First-principles data

| crystal | symmetry | case | functional | remark | result |
|---|---|---|---|---|---|
| a-InGaZnO (In:Ga:Zn = 2:1:1) | - | In atom (bonded to 5 O; 2.95 Å from the defect) at an O vacancy holding two H (charge +2; as one H on metal and a hydroxyl; the missing O was bonded to 4 In; nearest metals In at 2.0 Å, In at 2.3 Å, In at 2.4 Å, In at 2.7 Å and In at 3.6 Å) | HSE06 on r²SCAN geometries | such values missed their lab check, which had only other elements; a learned potential made the glass | ¹¹⁵In C_Q 180 MHz |
| amorphous HfO2 surface with an OH density of 6.7 nm⁻² | - | reaction [C6H5S]* + HfCp(NMe2)3 → NMe2* + [C6H5S]Hf(C5H5)(NMe2)2 (HfCp(NMe2)3 = (cyclopentadienyl)tris(dimethylamido)hafnium) at a full inhibitor layer of benzenethiol (bound by PhSH + OH* → C6H5S* + H2O; 4.2 per nm²), supercell area 1.19 nm², p_gas = 10 Pa | transition-state theory on r²SCAN+rVV10 | not checked against measurements; a higher saddle may lie on the way; from a constrained structure, not a true saddle; one patch of a glass that a learned potential made; with estimated vibrations | log₁₀ of the Arrhenius prefactor for the surface reaction starting from the adsorbed state, in s⁻¹, at 250 °C 8.1; log10 of the rate constant from the adsorbed state in s⁻¹ at 250 °C -24.6 |
| the reactant complex of the gas-phase ligand exchange MoOCl3 + AlH(CH3)2 → MoH(O)Cl2 + Al(CH3)2Cl | - | doublet | ωB97X-D3(BJ) | - | molar entropy at 298 K and 1 bar referenced to the isolated reactants -193.9 J/(mol K); molybdenum–aluminum interatomic distance for the additional bond joining the reactants 2.77 Å; Mayer bond order of the additional Mo–Al bond between the two reactants 0.22; oxygen–aluminum interatomic distance for the additional bond joining the reactants 1.93 Å; Mayer bond order of the additional O–Al bond between the two reactants 0.53; q_Hirshfeld (first reactant fragment) -0.07 e |
| gas-phase reaction PMe2(iPr) → PMe2 + iPr | - | - | r²SCAN-D4//PBE0-D3(BJ) | - | bond dissociation enthalpy (BDE) at 298 K 254.4 kJ/mol |
| gas-phase reaction BMe2(iBu) → BHMe2 + Me2C=CH2 | - | - | transition-state theory on PBE0-D3(BJ)//ωB97M-V | not checked against measurements; the saddle lies below the separated products | log10 of the high-pressure-limit rate constant in s⁻¹ at 200 °C -0.7; log10 of the high-pressure-limit rate constant in s⁻¹ at 300 °C 1.6; log10 of the high-pressure-limit rate constant in s⁻¹ at 400 °C 3.2 |
| tetragonal CaSi2 | I41/amd | r²SCAN geometry | LAK | - | product of bulk resistivity and electron mean free path for current along a, with constant mean free path 18.6 ×10⁻¹⁶ Ω m²; (ρ₀λ)_c, constant mean free path 33.7 ×10⁻¹⁶ Ω m²; constant-mean-free-path ρλ (harmonic mean over the three principal axes) 21.9 ×10⁻¹⁶ Ω m² |
| aqueous-phase scission of the Si-O linkage by HCl in the Si(CH3)3-OSiH3 cluster representing a low-κ SiCOH dielectric | - | 1 M pre-complexed etchant, +3 explicit H2O, direct reaction, no adduct formed | ωB97M-V/SMD//B3LYP-D4 | this method missed its lab check | gas-phase electronic contribution to ΔG‡ at 25 °C -11.7 kJ/mol; continuum solvation component of the Gibbs free energy barrier at 25 °C 46.7 kJ/mol; ΔZPE term of the free-energy barrier ΔG‡ at 25 °C 4.8 kJ/mol; thermal contribution to the activation enthalpy (excluding zero-point energy) at 25 °C 4.7 kJ/mol; activation entropy term −TΔS‡ at 25 °C 42.6 kJ/mol |
| gas-phase dissociative ionization e⁻ + MoOCl(OtBu) → MoCl(OtBu) + O⁺ + 2 e⁻ | - | - | r²SCAN-D4//ωB97X-D3(BJ) | not checked against measurements | reaction threshold energy from thermochemistry at 0 K 20.54 eV |
| cubic Cu | Fm-3m | free-standing 0.62 nm thick (111) film, slab of 3 atomic layers, ordered Cl adlayer (9 atoms/nm²) on the top surface, 300 K, transport along [1-21] | PBEsol on rescaled r²SCAN geometries | not checked against measurements; the adsorbed atoms are so close that they probably repel and overlap | width-normalized ballistic conductance 8.71 G₀/nm; specific ballistic conductance G_b/A 1.09 ×10¹⁵ S/m²; ballistic G/A as a fraction of the bulk value 0.962; conductivity relative to bulk at the same constant relaxation time 0.808; ballistic conductance relative to the clean film along the same crystal direction 0.908 |
| polar orthorhombic (Pca21) Hf0.5Zr0.5O2 with Sc on 12.5% of the cation sites and Ta on 12.5% of the cation sites | - | mechanically free, single Hf12Zr12Sc4Ta4O64 SQS, monodomain, long axis as 1, polarization as 3, sign of P taken from the fluorite reference | r²SCAN+rVV10 | not checked against measurements | piezoelectric modulus e33 -1.52 C/m²; piezoelectric modulus e31 -1.95 C/m²; piezoelectric modulus e32 -1.71 C/m²; piezoelectric modulus e15 -0.33 C/m²; piezoelectric modulus e24 0.66 C/m² |
| am-InGaZnO4 | - | O atom (bonded to 2 In, 1 Ga and 1 Zn; 3.86 Å from the defect) at an O vacancy (charge +2; the missing O was bonded to 1 In and 3 Zn; nearest metals Zn at 2.0 Å, Zn at 2.1 Å, In at 2.3 Å, Zn at 2.6 Å and In at 3.2 Å) | DFT (r2SCAN) | such values missed their lab check; a learned potential made the glass | ¹⁷O quadrupolar coupling constant C_Q 1.49 MHz; η (EFG) 0.52 |
| Na + Mg system (two neutral atoms in free space) | - | lowest-energy state found, zero impact parameter, as a function of c.m. collision energy | scalar-relativistic CCSD(T) | not checked against measurements | closest-approach distance at 1 eV 2.293 Å; closest-approach distance at 3 eV 1.868 Å; closest-approach distance at 10 eV 1.353 Å; closest-approach distance at 30 eV 1.043 Å; closest-approach distance at 100 eV 0.789 Å; closest-approach distance at 300 eV 0.541 Å |
| OH-terminated α-cristobalite SiO2(101) bearing 4.9 single Si–OH groups per square nanometer | - | C atom (in C6H17N2OZr; bonded to 2 H, N and C; one of 2 alike) of the adsorbed product of the step O-Zr(NEtMe)3* + H2O → O-Zr(NEtMe)2(OH)* + HNEtMe (earlier: Zr(NEtMe)4 binds at O-H and loses NEtMe as HNEtMe), surface coverage 0.61 nm⁻² | HSE06 ΔSCF on r²SCAN+rVV10 geometries | its lab check passed, but had no case like this; the product may have lower forms | C 1s core-level binding energy (CLBE, from the surface's pre-adsorption vacuum level, aligned to one measured peak) 290.67 eV |
| porous organosilicate glass (SiCOH) with a CH3:Si ratio of 2:3 (Si27C18O45H54 model) | - | one H2 molecule, at the bottleneck of one simulation cell, centered 2.78 Å from the nearest atom of the unperturbed glass, shortest guest–host contact H···H 2.83 Å | PBE0-D3(BJ) on r²SCAN+rVV10 geometries | not checked against measurements; the glass is a bond-switching model; a lower path may be missing | bottleneck energy of the easiest permeation path through the glass, relative to the permeant in vacuum -0.07 eV; energy barrier for diffusion along the easiest path through the glass (highest point minus lowest-energy site) 0.05 eV |
| Sn + Tl system (two neutral atoms in free space) | - | lowest-energy electronic solution found | scalar-relativistic r²SCAN | - | gap from the lowest to the next electron configuration found with the atoms 1.2 Å apart 0.25 eV; gap from the lowest to the next electron configuration found with the atoms 1.3 Å apart 0.93 eV; gap from the lowest to the next electron configuration found with the atoms 2 Å apart 0.35 eV; gap from the lowest to the next electron configuration found with the atoms 2.2 Å apart 0.21 eV; gap from the lowest to the next electron configuration found with the atoms 2.4 Å apart 0.65 eV; gap from the lowest to the next electron configuration found with the atoms 2.6 Å apart 0.99 eV |
| the gas-phase dissociation Ru(C6H6)(C4H6) → Ru(C6H6) + 1,3-C4H6 | - | ligand: butadiene | B2GP-PLYP-D3(BJ)//ωB97X-D3(BJ) | not checked against measurements | dissociation energy at 0 K 3.91 eV |